Computed values

formula  system  method  remark  ⁶⁷Zn quadrupole coupling C_Q (eQV_zz/h) [MHz]  quadrupolar asymmetry parameter ηQ
amorphous In-Ga-Zn-O (In:Ga:Zn = 2:1:2)  Zn atom (bonded to 3 O; to 4 O without the defect; 2.34 Å from the defect) at an O vacancy holding two H (charge +2; as one H on metal and a hydroxyl; the missing O was bonded to 2 In and 1 Zn; nearest metals In at 1.8 Å, Zn at 2.5 Å, Zn at 2.7 Å, In at 2.8 Å and Zn at 3.2 Å)  r2SCAN  such values missed their lab check; a learned potential made the glass; the structure isn't a minimum in HSE06; includes a lasting rearrangement of the glass  51.3  0.35